DFT results

| Crystal | Symmetry | System | Functional | Result |
|---|---|---|---|---|
| IrCuAl₂ | - | slab cut parallel to the (110) plane, approx. thickness 8 Å, Pt instead of the outermost Al | WC | DOS within ~0.2 eV of E_F 0.641 states/eV per atom |
| TaSSe | P63mc | sheet, 3 layers | PBE+D3(BJ) | DOS within ~0.2 eV of E_F 0.793 states/eV per atom |
| TiTaSi2 | Immm | - | PBE | DOS within ~0.2 eV of E_F 0.481 states/eV per atom; average Fermi velocity 5.404 10⁵ m/s |
| ThB6 | Pm-3m | (311) surface, 4.9 Å film | r²SCAN | DOS within ~0.2 eV of E_F 0.243 states/eV per atom |
| ScAgGe | No. 189 | (101̄0) face, thickness t = 15.7 Å | PBE | DOS within ~0.2 eV of E_F 0.396 states/eV per atom |
| L12-ordered Fe₃Pt | - | (111) face, thickness t = 6.4 Å | PBEsol | DOS within ~0.2 eV of E_F 1.298 states/eV per atom; spin polarization P close to the Fermi level -63.30 %; maximum local spin moment 2.798 Bohr magnetons |
| TaNbAsP | No. 44 | (100) face, thickness t = 5.0 Å | PBE | DOS within ~0.2 eV of E_F 0.786 states/eV per atom |
| 1T'-MoTe₂ | - | 2D sheet, 2 layers thick | LDA (VWN) | DOS within ~0.2 eV of E_F 0.318 states/eV per atom |